DFT results

1. NiMoTi₂ [P4/mmm]: r²SCAN density of states within about 0.2 eV of the Fermi energy 0.891 states/eV per atom
2. full-Heusler AlFeCo₂, point defect Cu_Fe, 1-in-8 replacement: r²SCAN density of states within about 0.4 eV of the Fermi energy 0.396 states/eV per atom, spin polarisation near the Fermi level -11.43 %, net μ_spin per cell 38.94 μ_B, max. atomic spin moment ms 2.981 μ_B
3. AgSr₂O₂Br [R3̄m], (112̄0)-oriented surface, thickness t = 8.0 Å: PBEsol γ_surf 0.63 J m-2
4. HfGe2BiO8 [I-4m2], (100) surface, 3.4 Å film: HSEsol (remark: doubtful) vacuum work function 7.57 eV
5. Ni₂HfSi₂ [I4/mmm], point defect Ag_Hf, 1-in-5 replacement: r²SCAN density of states within about 0.4 eV of the Fermi energy 0.515 states/eV per atom
6. AlIn₂ [C2/c], (001)-oriented surface, thickness t = 13.3 Å: HSE06 density of states within about 0.2 eV of the Fermi energy 0.389 states/eV per atom
7. NbCr4Ga [F-43m], neutral Nb vacancy, 24-atom cell: BLYP+SOC density of states within about 0.4 eV of the Fermi energy 0.901 states/eV per atom
8. CuZn2P2O8 [P-1], (001) surface, 12.3 Å film: HSE06 average distance from each atom to its closest neighbor 1.626 Å, film thickness t from the outermost nuclear positions 10.68 Å, shortest interatomic distance d_min 1.514 Å